First-principles data

Calculations on tetragonal Be15Mg15S32Tl2 in P-4, No. 81 with r2SCANh yield a calculated VBM–CBM gap of 1.25 eV.
Calculations on tetragonal As2O5 with hybrid DFT (HSE06) yield a calculated VBM–CBM gap of 3.69 eV.
With DFT (r2SCAN), we obtain for rhombohedral Ba3HgPd8 in R3m, No. 160 a calculated VBM–CBM gap of 0.00 eV.
Calculations on tetragonal N4Sr2TiZr in P4mm, No. 99 with hybrid DFT (HSE06) yield a calculated VBM–CBM gap of 2.01 eV.
Calculations on Bi2O3 in P-4 with hybrid DFT (HSE06) yield a calculated VBM–CBM gap of 0.67 eV. When Bi2O3 (α) is measured, the band gap is 2.85 eV (indirect).
With HSEsol, we obtain for orthorhombic O8S2Si in Pnnm, No. 58 a calculated VBM–CBM gap of 6.57 eV.
Calculations on monoclinic LaTe2 in C2/m, No. 12 with hybrid DFT (HSE06) yield a calculated VBM–CBM gap of 0.81 eV.
Calculations on monoclinic Cu2HgS2Se2Sn in C2, No. 5 with hybrid DFT (HSE06) yield a calculated VBM–CBM gap of 0.59 eV.
Calculations on monoclinic Ga3O10Sc3Zn in P2/m, No. 10 with hybrid DFT (HSE06) yield a calculated VBM–CBM gap of 4.51 eV.
With hybrid DFT (HSE06), we obtain for monoclinic BiInSe2 in P21/m, No. 11 (remark: without spin-orbit coupling) a calculated VBM–CBM gap of 0.29 eV.
Calculations on alpha-quartz GeO2 in P3121, No. 152 with r2SCAN+rVV10 yield a calculated VBM–CBM gap of 4.19 eV. As measured, it has a band gap of 6.6 eV (hexagonal, quartz type).
Calculations on monoclinic GaGe2NaSe6 in Cc, No. 9 with hybrid DFT (HSE06) yield a calculated VBM–CBM gap of 2.34 eV.
With hybrid DFT (HSE06), we obtain for rhombohedral CdS2Zn in R32, No. 155 a calculated VBM–CBM gap of 2.65 eV.
With r2SCAN+U, we obtain for orthorhombic CrO48Ti23 in Pmmm, No. 47 a calculated VBM–CBM gap of 0.85 eV.
With hybrid DFT (HSE06), we obtain for rhombohedral FN31Si15Tc in R3, No. 146 a calculated VBM–CBM gap of 2.34 eV.
Calculations on trigonal As2CaO6 in P-31m, No. 162 with hybrid DFT (HSE06) yield a calculated VBM–CBM gap of 5.67 eV.